Simulation summary

Formula	Case	Theory	Remark	Core-level Zr 3d5/2 binding energy (from the vacuum level of the adsorbate-free surface, calibrated to one measured line) [eV]
ZrO2(-111) (monoclinic, hydroxylated, bridging OH at 4.5 nm⁻²)	Zr atom (in C9H24N3Zr; bonded to 3 N, and to 2 O of the surface) of the adsorbed product of the step O-H* + Zr(NEtMe)4 → O-Zr(NEtMe)3* + HNEtMe, 0.75 nm⁻² coverage	PBEsol ΔSCF on r2SCAN+rVV10 geometries	its lab check passed, but had no case like this; its calibration, in a metal, may not carry over; the product may have lower forms; less sure for a transition metal in a compound	185.00